First-principles data

Task: estimate the MACE-MPA-0 (machine-learned potential) result for PtLiSi in F-43m (+3% biaxial strain in the (001) plane, other dimensions held).
Answer: total energy per atom referenced to zero strain 16.63 meV atom⁻¹ and average in-plane normal stress (+ tensile, − compressive) 5.269 GPa

Task: estimate the PET-MAD-S 1.6 (machine-learned potential) result for Al2NP in P3m1 (biaxially strained by +1% in the (0001) plane).
Answer: total energy per atom referenced to zero strain 2.064 meV atom⁻¹ and average in-plane normal stress (+ tensile, − compressive) 2.163 GPa

Q: What does MACE-MPA-0 (machine-learned potential) give for rhombohedral GeTe (biaxially strained by +1.5% in the (0001) plane)?
A: The total energy per atom referenced to zero strain is 2.728 meV atom⁻¹ and the average in-plane normal stress (+ tensile, − compressive) is 1.022 GPa.

Task: estimate the rigid-ion Morse (force field) result for tetragonal TiCaO3 (uniaxial [110] strain of -3%).
Answer: total energy per atom referenced to zero strain 7.499 meV atom⁻¹ and stress along the uniaxial loading direction (positive for tension) -7.342 GPa

Q: What does PET-MAD-S 1.6 (machine-learned potential) give for SnSi7C8 in P3m1 (biaxially strained by -2.4% in the (0001) plane)?
A: The total energy per atom referenced to zero strain is 21.06 meV atom⁻¹ and the average in-plane normal stress (+ tensile, − compressive) is -13.26 GPa.

Task: estimate the DFT (PBEsol) result for GeSi5N8 in Pm (biaxially strained by +2% in the (001) plane).
Answer: total energy per atom referenced to zero strain 11.46 meV atom⁻¹ and average in-plane normal stress (+ tensile, − compressive) 8.395 GPa

Task: estimate the PET-OMAD-S (machine-learned potential) result for Ag5As in R32 (biaxially strained by -1.6% in the (0001) plane).
Answer: total energy per atom referenced to zero strain 5.106 meV atom⁻¹ and average in-plane normal stress (+ tensile, − compressive) -3.254 GPa

Q: What does DFT (PBEsol) give for GaAlP2 in R3m (-4.5% biaxial strain in the (0001) plane, other dimensions held)?
A: The total energy per atom referenced to zero strain is 54.01 meV atom⁻¹ and the average in-plane normal stress (+ tensile, − compressive) is -10.12 GPa.